At the PBEsol level, Na4SiGeO6 (Cm) shows a density of 2.977 g/cm³, a mean distance to the nearest neighbour of 1.882 Å, a lattice constant a of 6.175 Å, a lattice constant b of 10.71 Å, a lattice constant c of 4.870 Å and a β of the conventional cell of 90.11 °.
At the r²SCAN level, scheelite-type ZrSiO4 shows a calculated band gap of 4.76 eV. In experiments on ZrSiO4 (phase not stated), the band gap is 6.5 eV (approximate).
At the PBEsol level, an As substitutional on Te (site 4 of 4) in a sheet of WMoTe4 (6.25% As doping) shows a work function of 4.36 eV.
According to HSE06, TiO2 (Pnma) has a calculated smallest direct gap of 4.984 eV. Experiment gives TiO2 (anatase, I41/amd) a smallest direct gap of 3.5 eV.
According to optB88-vdW, an α-quartz GeO2(0001) slab (P3221) (9.5 Å slab) has a calculated smallest direct gap of 3.522 eV. Experimentally, bulk GeO2 (hexagonal, quartz type, P3121) has a band gap of 6.6 eV.
According to PBE, a PtZnAl4(100) slab (I422) (6.1 Å slab) (remark: doubtful: it includes the strain energy of another functional's geometry) has a surface energy of 1.00 J/m2.
According to PBE+D3(BJ), a neutral O interstitial in β-Si3N4 (supercell size: 28 atoms, chemical potential limit: N-rich) (remark: doubtful: it includes the strain energy of another functional's geometry) has a formation energy of 1.54 eV.
According to PBE, TaNbC (P3m1) has a density of states within about 0.4 eV of the Fermi level of 0.379 states/eV per atom.
According to PBE, a neutral vacant Sn site (site 2 of 2) in MgCdSn2O6 (R3) (40 atoms per supercell) has a net spin moment of the cell of 4 μB and a largest spin moment on one atom of 0.494 μB.
According to PET-OMAD-S (machine-learned potential), a Sn3SeTe2(10-10) slab (P-3m1) (11.4 Å slab) has a surface energy of 0.44 J/m2.
At the PBEsol level, GaB5As6 (Pmm2) shows a calculated gap between filled and empty levels of 0.196 eV and a calculated widest gap near the Fermi level of 0.477 eV.
According to r²SCAN, TaNb7N8 (Pmm2) has a density of states within about 0.4 eV of the Fermi level of 0.175 states/eV per atom.